Calculated properties

Crystal & Space group & Functional & Distance to the next valence band [eV] \\
\hline
orthorhombic TbNaGeO$_4$ & Pnma & DFT-r2SCAN & 0.00 \\
C13H11AgClN3 & P-1 & r²SCAN+rVV10 & 0.14 \\
monoclinic Ba$_3$Se$_4$I$_2$ & C2/c & r²SCAN+rVV10 & 0.15 \\
brannerite-type CdV2O6 & C2/m & DFT-r2SCAN & 0.47 \\
trigonal RbAlSe$_2$O$_8$ & P-3m1 & DFT-r2SCAN & 0.00 \\
monazite-type LaAsO$_4$ & - & DFT-r2SCAN & 0.07 \\
monoclinic ThNa$_2$Rb$_2$S$_4$ & C2/m & r²SCAN+rVV10 & 0.00 \\
rhombohedral ScY$_3$Li$_4$S$_8$ & R-3m & DFT-r2SCAN & 0.02 \\
tetragonal ThLiNaF$_6$ & P4$_2$nm & DFT-r2SCAN & 0.00 \\
triclinic C$_{16}$H$_{38}$N$_4$O$_4$ & P-1 & r²SCAN+rVV10 & 0.04 \\
tetragonal V$_2$AgF$_{11}$ & I4/mcm & DFT-r2SCAN & 0.00 \\
Sr5W3O14 & Cc & DFT-r2SCAN & 0.00 \\